First-principles data

[DFT-PBE] VSe2, sheet, +0.5% uniaxial strain along a shortest lattice vector (remark: not the ground state; doubtful): net spin moment = 0.20 μ_B/atom
[RPBE] cementite (triiron carbide), -2% uniaxial strain along [001]: net spin moment = 1.43 μ_B/atom [observed: unstrained Fe3C (cementite, Pnma): saturation moment per atom = 1.2 μB (291 K, average per Fe atom at 18 C)]
[DFT-PBEsol] Sr2TiRuO6 (space group P4/mbm): net spin moment = 0.00 μ_B/atom
[LDA (VWN)] Mn2OS (space group R-3m), spins alternating (10-11) planes: net spin moment = 0.00 μ_B/atom
[PBE+U] WVO4 (space group I-4m2), started as F222: net spin moment = 0.43 μ_B/atom
[DFT-r2SCAN] Mg8CoNiO10 (space group P1): net spin moment = 0.05 μ_B/atom
[DFT-PBEsol] NbWCo4 (space group F-43m), -2.25% uniaxial strain along [110]: net spin moment = 0.10 μ_B/atom
[DFT-r2SCAN] TiVO4 (space group P-421m), -3% uniaxial strain along [001]: net spin moment = 0.17 μ_B/atom
[DFT-PBEsol] Fe2CoNi (space group Pmm2), +3.6% shear strain between [001] and [010]: net spin moment = 1.73 μ_B/atom
[DFT-PBE] HfTaCrN3 (space group Imm2): net spin moment = 0.34 μ_B/atom
[DFT-r2SCAN] KFe2F5 (space group C2/c): net spin moment = 0.00 μ_B/atom
[revPBE] CuZr (space group Pm-3m), -1.5% biaxial strain in the (111) plane: net spin moment = 0.19 μ_B/atom
[DFT-r2SCAN] CrFePtPd (space group Pmm2), +1.12% shear strain between [001] and [010]: net spin moment = 0.00 μ_B/atom
[DFT-r2SCAN] TiBiFe2O6 (space group R3): net spin moment = 0.00 μ_B/atom
[DFT-r2SCAN] CrMnTe2 (space group Pmma), started as Pmma (remark: doubtful: it relaxed to a cell whose proportions differ from the given one's by over 8%): net spin moment = 2.22 μ_B/atom
[DFT-r2SCAN] LiMnF3 (space group R-3c) (remark: not the ground state): net spin moment = 1.00 μ_B/atom